Simulation summary

At the r²SCAN level, Cl on O's site in amorphous In-Ga-Zn oxide (In:Ga:Zn = 3:2:1) (charge +1, as a chloride ion, with Cl bonded to Zn at 2.34 Å, Ga at 2.37 Å, In at 2.74 Å, In at 2.77 Å) (remark: a learned potential made the glass) shows a highest harmonic wavenumber of the defect's atoms, with the host held of 283 cm-1 and a Bader charge of that Cl of -0.65 e.

According to r²SCAN, interstitial O in amorphous Ga-Zn oxide (Ga:Zn = 5:1) (charge -2, as an oxide ion, with O bonded to Ga at 1.91 Å, Ga at 1.98 Å, Ga at 2.04 Å, Ga at 2.12 Å) (remark: a learned potential made the glass) has a highest harmonic wavenumber of the defect's atoms, with the host held of 607 cm-1 and a Bader charge of that O of -1.35 e.